RPBE predicts that a C dangling bond back-bonded to three Si atoms near the interface of SiO<sub>2</sub> on the polar (0001) and (000-1) faces of 4H-SiC (0.8 Å into the 4H-SiC from interface 2, the C face, (000-1), of 4H-SiC against SiO2, total charge 0, reaction: C-H + H′2 → C-H′ + HH′) (remark: one path at one site in one model; the same calculation in HSE06 missed its lab check) has a forward activation energy of 3.52 eV, a reverse energy barrier of 3.52 eV and a ΔE<sub>rxn</sub> of 0.00 eV.